{"compound": "an extra Mo atom in amorphous Si2N2O", "system": "charge 0, mean over cells' lowest sites", "method": "DFT-r2SCAN", "remark": "this method missed its lab check; a learned potential made the glass; the guest binds to a flaw of the glass in some cells", "NN distance around Mo [Å]": 2.00}
{"compound": "interstitial Mo in a-SiN:H with 20 at.% H", "system": "q = +2, average of the lowest-energy sites of the cells", "method": "DFT-r2SCAN", "remark": "this method missed its lab check; the glass is a bond-switching model", "NN distance around Mo [Å]": 1.80}
{"compound": "Ni", "space_group": "Fm-3m", "system": "Mo on Ni's site at the 1/2⟨110⟩ edge dislocation, Burgers vector 1/2⟨110⟩, line along ⟨112⟩, glide plane (111), one defect per 8.7 Å of line", "method": "RPBE", "nearest-neighbor distance of Mo at the dislocation core [Å]": 2.46, "Loewdin partial charge of the molybdenum atom at the dislocation core [e]": -0.10, "local magnetic moment of Mo at the dislocation core (Hirshfeld partitioning) [μ_B]": 0.15, "distance of the lowest-energy site from the dislocation core centre [Å]": 1.2, "excess Voronoi volume of the lowest-energy site, evaluated in the undecorated dislocation core [%]": 5.1}
{"compound": "rhodium", "space_group": "Fm-3m", "system": "Mo on Rh's site at the 1/2⟨110⟩ edge dislocation, dislocation with b = 1/2⟨110⟩ lying along ⟨112⟩ in the (111) slip plane, defect–image distance 9.3 Å along the line", "method": "DFT-PBEsol", "Mo nearest-neighbour distance in bulk [Å]": 2.66, "Löwdin charge of Mo in the bulk [e]": 0.25}
{"compound": "amorphous Nb2O5 with one added Mo atom", "system": "q = +1, average of the lowest-energy sites of the cells", "method": "DFT-r2SCAN", "remark": "this method missed its lab check; a learned potential made the glass", "NN distance around Mo [Å]": 2.02}
{"compound": "amorphous Si4O5N2 with one added Mo atom", "system": "q = +3, average of the lowest-energy sites of the cells", "method": "DFT-r2SCAN", "remark": "this method missed its lab check; a learned potential made the glass", "NN distance around Mo [Å]": 1.97}
{"compound": "amorphous GeO2 with one added Mo atom", "system": "q = +1, average of the lowest-energy sites of the cells", "method": "DFT-r2SCAN", "remark": "this method missed its lab check; a learned potential made the glass", "NN distance around Mo [Å]": 1.81}
{"compound": "tungsten", "space_group": "Im-3m", "system": "Mo on W's site at the 1/2⟨111⟩ edge dislocation, dislocation with b = 1/2⟨111⟩ lying along ⟨112⟩ in the (110) slip plane, defect–image distance 7.7 Å along the line", "method": "DFT-PBEsol", "Mo nearest-neighbour distance in bulk [Å]": 2.73, "Löwdin charge of Mo in the bulk [e]": 0.15}